formula & symmetry & system & theory & surface energy per unit area [J/m²] \\
\hline
cubic Be2MnCo(110) surface & Fm-3m & 5.6 Å thick film & MACE-MPA-0 (machine-learned potential) & 2.2 \\
trigonal TiNi2Al3(10-10) surface & P-3m1 & 7.2 Å thick film & MEAM (force field) & 1.3 \\